First-principles data

## non-crystalline InGaZnO4, In atom (neighbours O at 2.15, 2.17, 2.23 and 2.25 Å; nearest metal Ga at 2.96 Å; 3.87 Å from the defect) with the most spin in its sphere at an O vacancy holding one H (charge 0; as H on metal; the missing O was bonded to 2 In and 1 Ga; nearest metals Ga at 2.1 Å, Ga at 2.3 Å, In at 2.5 Å, In at 2.7 Å and In at 3.4 Å)
HSE06 on r2SCAN geometries results
remark: not checked against measurements; a learned potential made the glass; it may ionize in a larger cell; this method's Ga and In couplings were 30 to 70% too small in two measured radicals; the isotropic part lacks core polarization; this form is never the stable one in HSE06
¹¹⁵In hyperfine tensor average (A_xx + A_yy + A_zz)/3: 7473 MHz
smallest-magnitude principal value of the ¹¹⁵In hyperfine tensor: 7417 MHz
principal hyperfine parameter A_ii of ¹¹⁵In (second largest in magnitude): 7420 MHz
largest-magnitude principal value of the ¹¹⁵In hyperfine tensor: 7581 MHz

## gaseous FeF(CO)2, name: dicarbonylfluoroiron
CCSD(T)//ωB97X-D3(BJ) results
remark: not checked against measurements; a ground state's spin is unsure; spin-contaminated
vertical IE: 7.99 eV
adiabatic ionization energy (AIE): 7.46 eV
vertical electron affinity (VEA): 1.47 eV
adiabatic EA: 2.03 eV

## clean TiN(100) surface, reaction Hf(NMe2)4 → C8H23HfN4* + H* (by C-H scission, on the surface's metal atoms; Hf(NMe2)4 = tetrakis(dimethylamido)hafnium) at a full inhibitor layer of butylphosphonic acid (bound by BuPO3H2 → PC4H10O3* + ½ H2; 5.6 per nm²), less one molecule per cell,, 1.78 nm² supercell, gas pressure 10 Pa
transition-state theory on r2SCAN+rVV10 results
remark: not checked against measurements; from a constrained structure, not a true saddle; the final products' energy is unknown; with estimated vibrations
log10 of the net rate per site in s⁻¹ at 150 °C, ignoring competing reactions: -42.5
log10 of the net rate per site in s⁻¹ at 250 °C, ignoring competing reactions: -35.8
log10 of the net rate per site in s⁻¹ at 350 °C, ignoring competing reactions: -31.2

## polar orthorhombic ZrO2 with Ge substituting for 6.25% of the cations, (001)-oriented film at -1% biaxial strain, single Zr30Ge2O64 special quasirandom structure
HSE06 on r2SCAN+rVV10 geometries results
remark: not checked against measurements
computed E_g (counting any defect levels): 5.41 eV

## alpha-quartz SiO2 (P3221), C on Si's site next to interstitial O, charge 0, C1 symmetry, local vibrational mode: the 4th highest of 5, in a phonon gap
r²SCAN results
remark: its lab check passed, but had no case like this
harmonic isotope shift ν(¹³C) − ν(¹²C) for substitution of the defect C atom: -7.9 1/cm
Δω_harm (¹⁶O → ¹⁸O at the defect O): -2.1 1/cm

## gaseous Si(OH)(OMe)2, name: hydroxodimethoxosilicon
ωB97M-V//ωB97X-D3(BJ) results
Si(3p) character of the attached electron's orbital at the anion's equilibrium geometry: 40 %
Si(3s) character of the attached electron's orbital at the anion's equilibrium geometry: 32 %
O(2p) character of the attached electron's orbital at the anion's equilibrium geometry: 15 %
H(1s) character of the attached electron's orbital at the anion's equilibrium geometry: 4 %
r_rms of the extra electron's orbital in the relaxed anion: 1.7 Å

## Ta(NMe2)5 adsorbed on hydroxylated rutile SnO2(110), with 4.7 terminal OH and 4.7 bridging OH per nm², coverage 0.78 per nm², intact
HSE06-D3//r2SCAN+rVV10 results
remark: not checked against measurements; the program warned about an electronic state; the gap nearly closes, so it's sensitive to the cell and method; depends on the slab's thickness
adsorbate binding energy E_b (more negative = stronger binding): -0.90 eV

## the gas-phase reaction RuF6 → RuF5 + F
ωB97M(2)//PBE0-D3(BJ) results
remark: not checked against measurements
BDE at 298 K: 190.3 kJ mol⁻¹

## gallium impurity diffusion along the Σ7 [-111](321) STGB of FCC gold
GGA-PBEsol results
remark: the same calculation in r2SCAN missed its lab check
E_m(Ga_Au–V_Au) along [-111]: 0.63 eV
E_m(Ga_Au–V_Au) along [1-45]: 0.63 eV
Ga interstitial/interstitialcy migration energy, [-111] direction: 0.81 eV
Ga interstitial/interstitialcy migration energy, [1-45] direction: 0.87 eV

## AlN (F-43m), He in an interstitial site at the intrinsic (111) stacking fault, in the q = 0 charge state
PBEsol on rescaled r2SCAN geometries (VASP) results
remark: not checked against measurements
ΔE_seg, most favourable site in the fault, negative values favouring segregation: -0.321 eV

## amorphous Al2O3 with 7.2×10¹⁴ OH/cm², reaction [C4H4N]* + MoO2Cl2 → Cl* + [C4H4N]MoO2Cl at a full inhibitor layer of pyrrole (bound by pyrrole + OH* → C4H4N* + H2O; 2.7 per nm²), 1.11 nm² supercell, gas pressure 10 Pa
transition-state theory on r2SCAN+rVV10 results
remark: not checked against measurements; one patch of a glass that a learned potential made; the slab has a lower form; with estimated vibrations
log₁₀ of the Arrhenius prefactor for the surface reaction starting from the adsorbed state, in s⁻¹, at 400 °C: 12.7
log10[k(400 °C)/s⁻¹] for the adsorbed precursor state reacting: 2.3

## metathesis reaction SiBr4 + AlH3 → SiHBr3 + AlH2Br in the gas phase
ωB97X-D3(BJ) results
reaction entropy change ΔS at 298 K and a pressure of 1 bar: 30.7 J/(mol K)
ΔZPVE from reactants to products: 8.3 kJ mol⁻¹

## amorphous InGaO_x (In/Ga = 2/1), In atom (bonded to 5 O at 2.12 to 2.25 Å), defect-free, melt-quenched sample 1
LAK on r2SCAN geometries results
remark: such values missed their lab check, which had only other elements; a learned potential made the glass; the sign means little, as η is near 1
¹¹⁵In quadrupolar coupling constant C_Q: -219 MHz

## 4H-SiC (P63mc), Cl on C's site, on the hexagonal site of C, net spin 0 μB at charge +3 and 1 μB at charge +2, in a metastable form at charge +3
HISS results
remark: this method missed its lab check
(3+/2+) triple donor level above the valence band: 2.15 eV
(3+/2+) triple donor level below the conduction band: 1.53 eV

## monoclinic HfO2 (P21/c), Na on Hf's site, net spin 0 μB at charge -1 and 1 μB at charge -2
HISS results
remark: one charge is never the lowest (negative U); from an extrapolated curve; such values missed their lab check
ΔE_rel at q = -1, initial geometry q = -2: 3.42 eV

## an isolated pair of neutral N and V atoms, lowest electronic state found, head-on collision, by centre-of-mass energy
scalar-relativistic PBE0 results
remark: not checked against measurements
minimum internuclear distance at a collision energy of 1 eV: 1.187 Å
minimum internuclear distance at a collision energy of 3 eV: 1.145 Å
minimum internuclear distance at a collision energy of 10 eV: 1.046 Å
minimum internuclear distance at a collision energy of 30 eV: 0.902 Å
minimum internuclear distance at a collision energy of 100 eV: 0.715 Å
minimum internuclear distance at a collision energy of 300 eV: 0.541 Å

## bare wurtzite ZnO(10-10), reaction Zn* + 2 Htfac(g) → Zn vacancy holding 2 H + Zn(tfac)2(g) (tfac = trifluoroacetylacetonate) at a top Zn atom (originally bonded to 3 O), 1.34 nm² cell
ωB97M-V//r2SCAN+rVV10 results
remark: r2SCAN+rVV10 missed its lab check on which materials etch
ΔE_overall per atom removed: -1.11 eV

## polar orthorhombic Hf0.25Zr0.75O2 with Ce substituting for 6.25% of the cations, stress-free, single Zr23Hf7Ce2O64 special quasirandom structure, collective polarization reversal through the Pbcm intermediate with oxygen crossing the cation planes
DFT-LDA results
remark: the same calculation in r2SCAN+rVV10 missed its lab check; real films switch at far lower fields
intrinsic coercive field for forward switching, from the steepest slope of the energy path: 14.8 MV/cm
intrinsic E_c from the steepest slope of the path (backward): 14.7 MV/cm

## O interstitial in amorphous In-Ga-Zn-O (In:Ga:Zn = 4:1:1), averaged over sites
HSE06 (relaxed in HSE06) results
remark: a learned potential made the glass; not checked against measurements, and a related check on crystals missed; the RPA puts such levels lower in energy
(0/2−) transition level below the conduction band: 0.75 eV

## H2O on O-precovered Ir(111) (quarter monolayer, fcc hollows, 2×2 periodicity), molecular adsorbate, areal density 0.98 nm⁻²
r2SCAN+rVV10 results
remark: not checked against measurements
adsorbate binding energy E_b (more negative = stronger binding): -0.90 eV

## amorphous indium gallium oxide (3:1 In:Ga) with one O replaced by F, at an O site with original bond lengths of 1.93 and 1.93 Å (Ga–O) and 2.13 Å (In–O)
r²SCAN results
remark: a learned potential made the glass; not checked against measurements; one site in one model
reaction energy for filling the oxygen vacancy with ½F2 (charge state 0 → +1, Fermi level at the CBM, negative if favorable): -4.82 eV
reaction energy for filling the oxygen vacancy with ½F2 (charge state +2 → +1, Fermi level at the CBM, negative if favorable): -3.61 eV

## bcc W(110) with a single Si adatom per supercell, slab supercell with a 114 Å² surface area per side
r²SCAN results
remark: not checked against measurements
fraction of reflected electrons with conserved in-plane wavevector: 0.74
electron band-switching probability on reflection: 0.17

## RuCp2 adsorbed on fluorinated monoclinic ZrO2(-111), with 18.0 F per nm², molecular adsorbate, areal density 0.75 nm⁻²
rev-vdW-DF2//r2SCAN+rVV10 results
remark: not checked against measurements; the surface is metastable, as it has a lower form; a bond of the surface opens
adsorbate binding energy E_b (more negative = stronger binding): -0.78 eV

## reaction Ru(dmbd)(CO)3* + O* → Ru(CH3C(CH)C(CH2)CH3)(CO)3* + OH* on Ru(10-11), dmbd: 2,3-dimethylbutadiene
RPBE//rev-vdW-DF2 results
E_a relative to separately adsorbed reactants: 1.60 eV

## wurtzite Al0.75Sc0.25N with charge-compensating vacancies on 4.17% of cation sites and 4.17% of N sites, zero external stress, single Al34Sc12N46 SQS cell, lowest-lying free (unconstrained) switching path found, 48-f.u. cell
r2SCAN+rVV10 results
volume per cation site (TS): 22.71 Å3
ratio of lattice constants c/a at the transition state: 1.516
computed E_g (at the transition state): 2.03 eV

## O-vacancy defect near the interface of an amorphous HfO2 film on amorphous In2O3, 0.5 Å into the amorphous In2O3 from interface 2, total charge 0, reaction: the O vacancy + H2 → 2 H on its cations
HISS results
remark: one path at one site in one model; may include a change elsewhere in the stack; not checked against measurements
reverse barrier: 0.68 eV

## 2H-MoSe2 (P63/mmc), O on Se's site, with the pure elements as reservoirs
HSE results
remark: not checked against measurements
defect formation enthalpy with the Fermi energy at midgap: -1.02 eV
q minimizing the formation energy E_f(q) at E_F = E_g/2 above the VBM: 0.00 e
charge-state 0 formation energy (E_F at the VB maximum): -1.02 eV

## third transition state in the aqueous cleavage of the Si-N bond of Si(OH)3-NHSiH3 (a cluster model of silicon nitride) by OH⁻ with N(CH3)4⁺, 3 further explicit waters, etchant at 1 mol/L, its parts already together, associative path; at this point: Si-N breaks and H transfer
ωB97M-V/SMD//B3LYP-D4 results
WBI(Si–N_leaving): 0.21
partial charge on the central Si from IAO population analysis: 1.87 e
IAO partial charge of the leaving nitrogen atom: -0.96 e

## Si3Ge (P-4m2) with a substitutional Sb concentration of 2.5×10²⁰/cm³ (0.694% of Si lattice sites), ordered alloy, periodic array of neutral dopants, site beside 2 Si and 2 Ge, at the undoped r2SCAN lattice, site symmetry mm2, no spin-orbit coupling
TASK on r2SCAN geometries results
remark: the same calculation in HSE06 missed its lab check; another form is close in energy, and other methods may prefer it
computed doped-minus-undoped band gap difference using the host-like band edges: -0.024 eV

## adsorbed H on the Cl-saturated Si(111) surface, one Cl per surface Si atom, coverage 0.87 per nm², reacted: HCl (with Cl from the surface, unbound)
r2SCAN+rVV10 results
remark: not checked against measurements; other products may be lower
E_ads for reactive adsorption from the gas phase (negative if exothermic): -0.64 eV

## monoclinic Ga2O3, Vac_{O}–H_{i} complex, O sublattice position coordinated by 3 Ga atoms, mean separation 1.91 Å, total spin magnetization 0 μB (charge state +3), 1 μB (charge state +2), metastable state of the +3 defect
DD-r2SCAN results
remark: it has rearranged away from the named sites; one charge is never the lowest (negative U); the pair isn't bound at some charges; one vibration describes it poorly; from an extrapolated curve; such barriers missed their lab check, and real ones can be far lower
electron capture barrier E_b (classical, CCD, initial charge state q = +3): 0.15 eV
Marcus-theory energy barrier to electron capture, initial charge +3: 0.05 eV

## Si3N4 (P63/m), β-Si3N4-type structure, in shear on (10-10) along [-12-10], other stresses relaxed
r²SCAN results
lowest phonon frequency at 26.2% shear strain (small-supercell wavevectors, translational modes excluded, negative if imaginary): 4.09 THz